1. ZrRu3B2 in P6/mmm: r2SCAN formation enthalpy -0.5 eV/atom